DFT results

We ran r2SCAN+rVV10 on a short-circuited TiN(111)/Hf0.5Zr0.5O2(001)/TiN(111) capacitor with a polar Pca2_1 film and Ti-terminated electrodes (t = 8 cation planes, cation-ordered alloy, rock-salt TiN strained to lattice-match the film, sharp single-domain model, P measured from the cubic fluorite phase, Ta substituted for the electrode metal in its first plane at the top interface, P directed toward the top interface) (remark: not checked against measurements) and found that its out-of-plane polarization in the film's middle as a share of the bulk's is 106 %.
When a Ce atom occupying a Zn lattice site (CeZn) in wurtzite zinc oxide (net charge +2 e) is calculated with PBEsol (partly with r2SCAN force constants) + T-matrix (remark: not checked against measurements; the defect's scattering is probably a little low; a charged defect's resonance can depend on the cell's size), the lowest resonant phonon-scattering frequency (sharp or broad, from the scattering phase shifts) is 1.4 THz.
When an Y–O defect pair (Y_La–O_i) in hexagonal lanthanum oxide (charge -1, spin 1/2, about Cs symmetry, nucleus: La with 7 O at 2.28 to 2.77 Å, 4.65 Å from the atom with the most spin) is calculated with r2SCAN on HSE06 geometries (remark: this charge is never the stable one), the net spin on the atom (in its Voronoi cell) is 0.002 electrons.
We ran harmonic transition-state theory on rev-vdW-DF2 on the reaction Ir(EtCp)(chd)* → Ir(chd)* + (EtCp)* on Ir(211) (chd: 1,3-cyclohexadiene) (remark: this method missed its lab check on barriers; an adsorbate's ring lies on the surface, and has nearly left its metal) and found that its log10 of the forward rate constant in s⁻¹ (200 °C) is 11.9, its log10 of the forward rate constant in s⁻¹ (300 °C) is 12.1 and its log10 of the forward rate constant in s⁻¹ (400 °C) is 12.3.
We ran r2SCAN+rVV10 on the removal of one surface atom as NbH(g) on initially bare NbN(100), after adsorbing 15.5 H per nm² (0.78 nm² cell) (remark: not checked against measurements; a rebuilt layer, which a real surface needn't reach; an upper bound) and found that its removal energy (at the easiest site found, with any ligands taken from the surface) is 8.49 eV.
We ran harmonic transition-state theory on RPBE//rev-vdW-DF2 on the reaction Rh(CH2CHCH2)(CO)2* → Rh(CH2CHCH2)(CO)* + CO* on Al/Rh-terminated RhAl(110) precovered with 2.0 CH2CHCH2 per nm² (1.01 nm² cell) (remark: may be too fast, as any rise to the separated fragments isn't counted) and found that its log10 of the forward rate constant in s⁻¹ (200 °C) is 12.8, its log10 of the forward rate constant in s⁻¹ (300 °C) is 12.9, its log10 of the forward rate constant in s⁻¹ (400 °C) is 13.0 and its log10 of the reaction probability per collision from the gas (300 °C, if the layer doesn't block it) is -1.1.
When a Ti–O defect pair (Ti_Ga–O_i) in β-gallium oxide [C2/m] (charge -1, on the Ga site with 6 O at 1.94 to 2.07 Å, atom: Ti with 7 O at 1.91 to 2.36 Å, part of the defect) is calculated with PBEsol ΔSCF on r2SCAN geometries (remark: such values missed their lab check, which had only other elements; less sure, as charge may have moved towards the hole), the core-level Ti 2p binding-energy shift (relative to Ti on Ga's site at charge +1) is -1.56 eV.
We ran r2SCAN on r2SCAN+rVV10 geometries on a Cl atom (bonded to Hf, and to Si of the surface; Cl-Hf 2.65 Å, Cl-surface Si 2.21 Å) of intact adsorbed HfCp2Cl2 on dried a-SiO2 slab with a free OH coverage of 1.4 nm⁻² and strained Si exposed at the surface (surface coverage 0.69 nm⁻²) (remark: one small patch, and a learned potential made the glass; the surface is metastable, as it has a lower form) and found that its Bader charge of Cl (ground state) is -0.71 e, its Bader charge of Cl (with the core hole, counting its charge) is -0.01 e and its adsorbate's gain of Bader electrons with the core hole (which overstates the charge transfer) is 0.14.
We ran r²SCAN on interstitial fluorine in amorphous indium zinc oxide (In:Zn = 2:1) (remark: a learned potential made the glass; not checked against measurements; a lower hop is often missed; one hop doesn't show how mobile it is) and found that its standard deviation over sites of the lowest single-hop barrier (charge -1, F moves to another place) is 0.43 eV.
We ran ωB97M-V//ωB97X-D3(BJ) on the gas-phase dissociation TiH(iPr)3⁺ (rearranged) → TiH(iPr)2 + iPr⁺ (remark: not checked against measurements) and found that its dissociation energy at 0 K is 3.92 eV.
We ran HSE06 on the N dopant at the O site of amorphous Ga-Zn-O with cation ratio Ga:Zn = 1:2 (mean of 5 sites, defect anion surrounded by 1 Ga and 3 Zn, Fermi energy at the conduction band edge, with respect to 1/2 N2 and 1/2 O2) (remark: a learned potential made the glass; not checked against measurements, and a related check on crystals missed; a single hole may be bound too weakly) and found that its formation energy (charge 0) is 4.65 eV.
We ran LDA on a bilayer of boron phosphide on WSSe (Se-W-S from the bottom) sliding from AbA Bc to AbA Ca stacking (sites labeled bottom to top, uppercase for anions and lowercase for cations, strained to the same lattice parameter) (remark: not checked against measurements; only one of the two stackings is stable, so it can't switch) and found that its change in the electrostatic potential step (vacuum above minus below) is -11.1 mV and its switchable 2D polarization (half the magnitude of the change in the vertical dipole per area) is 0.049 pC/m.
We ran r2SCAN+rVV10 on a lone S atom on free-standing monolayer h-BN with a four-atom defect hole consisting of one N site and its three neighbouring sites (as landed) (remark: bonds of the sheet break open) and found that its size of the largest atomic moment that opposes the main one (in its PAW sphere) is 0.51 μB and its size of the largest atomic moment (in its PAW sphere) is 0.54 μB.
We ran RPBE on rescaled r2SCAN geometries on the Pt-O complex (substitutional Pt and off-center substitutional O on two Ni sites) in nickel monosilicide [Pnma] (MnP-type, 96 sites, relaxed pair distance 2.98 Å, unrelaxed site spacing 3.85 Å, sharing 2 host nearest neighbours, 3 Si neighbours around O) (remark: not checked against measurements; may include binding to the vacancy beside O; the interaction reaches far, so further shells and periodic images may matter) and found that its binding energy (positive if they attract) is 0.040 eV.
When a free-standing Hf0.5Zr0.5O2 slab (parent phase: polar orthorhombic Pca21, orientation: (100), cation layers: 6) (polarization parallel to c, Hf–Zr alternating plane stacking, 1 by 2 cell, uncovered surfaces, 2 Sc for Hf with 1 O vacancy per 51 Å² of cell area, dopants mid-slab) is calculated with one-shot HSE06 on r2SCAN+rVV10 orbitals and geometries (remark: not checked against measurements; the doped film is only metastable; the k-mesh can miss a band edge), the ionisation energy (face with the higher vacuum level before doping) is 8.35 eV, the ionisation energy (face with the lower vacuum level before doping) is 8.40 eV, the electron affinity (face with the higher vacuum level before doping) is 3.05 eV, the electron affinity (face with the lower vacuum level before doping) is 3.11 eV and the calculated band gap (counting any surface states) is 5.29 eV.
When the TiO2-terminated (001) surface of tetragonal SrTiO3, bare before adsorbing 2.5 HCl per nm² (1.21 nm² supercell) is calculated with r2SCAN+rVV10, the number of broken back bonds in the cell is 0.
We ran HSE06 on an As atom occupying an Al lattice site (AsAl) in wurtzite aluminum nitride (spin magnetic moments of 1 and 0 μB in charge states +1 and 0, respectively) (remark: one charge is never the lowest (negative U)) and found that its mass-weighted displacement ΔQ between the charge states (+1/0) is 4.34 amu^½ Å and its largest displacement of an atom between the charge states (+1/0) is 0.84 Å.
We ran ωB97X-D3(BJ) on the gas-phase Ru(cod)(CO)2 + CH3OH oxidative addition yielding RuH(CH3O)(cod)(CO)2 (cod: 1,5-cyclooctadiene) and found that its activation entropy at 298 K and 1 bar (from separated reactants, singlet path) is -184.3 J/(mol K) and its zero-point contribution to the activation enthalpy (from separated reactants, singlet path) is -4.6 kJ/mol.
We ran LC-ωPBE-D3(BJ)/SMD//B3LYP-D4 on the aqueous cleavage of the Si-N bond of Si(CH3)2(NH2)-NHSiH3 (a cluster model of SiCN) by HF with HCl (3 further explicit waters, etchant at 1 mol/L, its parts already together, associative path) (remark: this method missed its lab check) and found that its Gibbs energy of the reactant complex relative to the separated reactants (25 °C) is -45.9 kJ/mol, its Gibbs energy of the first transition state relative to the separated reactants (Si-F forms and 3 H transfers, 25 °C) is -9.3 kJ/mol, its Gibbs energy of the first intermediate relative to the separated reactants (adduct, 25 °C) is -36.3 kJ/mol, its Gibbs energy of the second intermediate relative to the separated reactants (adduct, 25 °C) is -74.5 kJ/mol and its Gibbs energy of the product complex relative to the separated reactants (25 °C) is -96.6 kJ/mol.
When gaseous CoH(iPr-amd) (name: (N,N'-diisopropylacetamidinato)hydridocobalt) is calculated with ωB97M-V//ωB97X-D3(BJ) (remark: not checked against measurements; a ground state's spin is unsure), the adiabatic ionization energy is 7.32 eV.
When a Mn atom occupying a Zr lattice site (MnZr) in monoclinic zirconia [P21/c] (charge +2, spin 1/2, about C1 symmetry, nucleus: O with 3 Zr at 2.06 to 2.14 Å, 5.3 Å from the atom with the most spin) is calculated with HSE06 (remark: the ground state is unsure; may be spin-contaminated), the net p spin on the atom (in its PAW sphere) is -0.062 electrons.
We ran r2SCAN+rVV10 on rescaled r2SCAN geometries on He bound to the Hf vacancy in hafnium nitride [Fm-3m] (He coordination: 6 N, includes vacancy creation, reference states: gaseous He, pure element for removed Hf) (remark: not checked against measurements) and found that its solution energy (without zero-point energy) is 2.24 eV and its solution energy (with zero-point energy from r2SCAN) is 2.34 eV.
We ran r2SCAN+rVV10 on the band of the antisymmetric Si-N stretch of N bonded to Hf and two Si (one mode per cell) at the reacting site after the step N-H* + HfI4 → N-HfI3* + HI on (0001) face of beta-Si3N4 carrying 6.0 NH2 sites and 6.0 NH sites per nm² (1.5 nm² surface cell) (remark: such values missed their lab check in r2SCAN+rVV10; the product may have lower forms) and found that its harmonic wavenumber is 1048 cm-1 and its harmonic wavenumber with D in place of H is 1036 cm-1.
When the recoil ejection of F from the surface of reconstructed clean monoclinic HfO2(001) in which each replaced O then gave way to 2 F, at 5.7 per nm² (F recoil perpendicular to and away from the surface, outermost site, 1 F–Hf surface bond, cell area 1.06 nm², 0 K) is calculated with HSE06 on r2SCAN geometries (remark: not checked against measurements), the frozen-atom removal energy (to take neutral F far away with every atom frozen) is 7.10 eV.
When adsorbed PH2 → adsorbed PH + adsorbed H on η2-CuAl(001) with Al/Cu termination, lattice axes labelled so that b < c < a is calculated with rev-vdW-DF2, the P-H distance in the transition state (breaking bond) is 1.83 Å, the magnitude of the transition state's imaginary frequency (rigid slab) is 908 cm-1, the net Bader charge on the adsorbate in the transition state is -1.30 e and the zero-point correction to the forward barrier is -0.15 eV.
When a surface Al atom (bonded to 5 O, and to O of the adsorbate; 1.7 Å below the adsorbate-free surface's top heavy atom) beside intact adsorbed MeOH on hydroxyl-terminated alpha-Al2O3(1-102) with 4.1 terminal and 4.1 bridging OH groups per square nanometer (surface coverage 0.82 nm⁻²) is calculated with HSE06 ΔSCF on r2SCAN+rVV10 geometries, the core-level Al 2p3/2 binding-energy shift (relative to the substrate's own line) is 0.26 eV.
When a Hf atom (bonded to 4 Cl, and to 2 N of the surface) of intact adsorbed HfCl4 on (NH2 + H)/GaN(10-10) (one Ga-NH2 bond per top Ga, one N-H bond per top N) (surface coverage 1.01 nm⁻²) is calculated with r2SCAN ΔSCF on r2SCAN+rVV10 geometries (remark: its lab check passed, but had no case like this; its calibration, in a metal, may not carry over; less sure for a transition metal in a compound), the core-level Hf 4f7/2 binding energy (from the vacuum level of the adsorbate-free surface, calibrated to one measured line) is 21.11 eV.
We ran rev-vdW-DF2 on the reaction SiBr2N(CH3)2* → N(CH3)2* + SiBr2* on Si/Ti-terminated C54-TiSi2(131) (axes a < b < c) (remark: this method missed its lab check; a bond is so stretched that an adsorbate may be little more than its pieces; only an estimate, as no saddle converged; a reactant or product has no intact minimum; further bonds break past the saddle) and found that its activation barrier from the adsorbed reactant is 0.75 eV.
We ran r²SCAN on substitutional Ir on Al sites at the IrAl(110)/O-terminated α-quartz SiO2(0001) coincidence interface (most open Al lattice site, one antisite per 1.27 nm² of interface, 10:6 surface-cell coincidence, 0° rotation between lattices, SiO2 strain 1.4% / -0.6%) (remark: not checked against measurements; an idealized interface, with no sites tried inside the SiO2; the partner has distorted; the host has moments that may be an artifact) and found that its segregation energy from a substitutional site in bulk IrAl (negative if bound) is -0.79 eV.
We ran PBEsol on r2SCAN geometries on a Sc atom occupying a Si lattice site (ScSi) in tantalum disilicide [P6222] (element-rich limits at μ_i = μ_i(pure element) or where a vacancy formation energy reaches zero, other compounds neglected) (remark: not checked against measurements) and found that its solution energy (Ta-rich, Sc from bulk Sc) is 0.63 eV and its solution energy (Si-rich, Sc from bulk Sc) is 1.50 eV.
We ran PBEsol on Mg-doped monoclinic Hf0.75Zr0.25O2 (P21/c) with Mg on 3.12% of cation sites and charge-compensating vacancies on 1.56% of O sites (zero stress, one Hf23Zr8MgO63 special quasirandom structure (SQS)) (remark: not checked against measurements) and found that its mean optical permittivity is 4.96.
We ran r2SCAN ΔSCF on r2SCAN+rVV10 geometries on a surface Ta atom (bonded to H and 3 N, and to O and C of the adsorbate; level with the adsorbate-free surface's top heavy atom) beside reacted acetic acid (split into C2H3O (on Ta), O (on Ta) and H (on Ta)) on bare θ-TaN(0001), ending in Ta (surface coverage 1.12 nm⁻²) (remark: its lab check passed, but had no case like this; the surface is metastable, as it has a lower form; other products may be lower) and found that its core-level Ta 4f7/2 binding-energy shift (relative to the substrate's own line) is -0.49 eV, its initial-state part of the Ta 4f7/2 shift (relative to the substrate's own line) is -0.10 eV and its final-state (screening) part of the Ta 4f7/2 shift (relative to the substrate's own line) is -0.39 eV.